crystal & system & method & normal translational energy of WF at t = 16.15 fs [eV] & normal translational energy of WF at t = 33.42 fs [eV] & normal translational energy of WF at t = 49.95 fs [eV] & normal translational energy of WF at t = 72.26 fs [eV] & normal translational energy of WF at t = 96.81 fs [eV] & normal translational energy of WF at t = 131.26 fs [eV] \\
\hline
initially bare W(110), then modified (added F: 3.5 per nm²) & recoil ejection of WF from the surface, kick along the outward normal to the group WF as a whole with ligands that it shared with its neighbours, which has 10 W-W and 1 F-W bonds to the surface and whose W lies 1.57 Å below the highest atom, 0.85 nm² cell at 0 K, one trajectory after a recoil of 11.69 eV & r2SCAN molecular dynamics & 10.42 & 8.71 & 7.10 & 4.79 & 3.14 & 1.73 \\